According to PBE, B2 AlRu ((001) plane strained biaxially by -2%) has a (ρλ)_ab of 5.493 10⁻¹⁶ Ω m², a ρλ figure of merit for c-axis transport of 5.735 10⁻¹⁶ Ω m², an E(ε) − E(0) of 11.65 meV atom⁻¹ and a ⟨σ∥⟩ (tension positive) of -6.966 GPa.
According to PBEsol, half-Heusler SnPdHf (#216) has a me* of 0.49 m_0.